Calculations on a neutral Si vacancy in willemite-II Si3N4 (space group I-43d) (28-atom cell) with LDA yield a net spin magnetisation per cell of 4 μB and a highest spin moment of any atom of 0.599 μB. Calculations on a Ga dopant on a Sn site in dolomite-type CaB<sub>2</sub>SnO<sub>6</sub> (substitution level 1/4) with PBE yield a net spin magnetisation per cell of 1 μB and a highest spin moment of any atom of 0.073 μB. With PBE, we obtain for a neutral Al vacancy (next to 4 P) in rhombohedral ordered AlP<sub>0.5</sub>As<sub>0.5</sub> (space group #160) (32 atoms per supercell) (remark: doubtful: the cell, or its vacuum, may be too small for this result) a net spin magnetisation per cell of 0.998 μB and a highest spin moment of any atom of 0.182 μB. Calculations on a P dopant on a Se site (site 1 of 3) in trigonal ordered In<sub>0.25</sub>Ga<sub>0.75</sub>Se<sub>0.75</sub>S<sub>0.25</sub> (space group #156) (substitution level 1/12) with vdW-DF-cx (remark: doubtful: the moment doesn't fit the electron count, so bands are partly filled on this k-mesh) yield a net spin magnetisation per cell of 0.555 μB and a highest spin moment of any atom of 0.120 μB.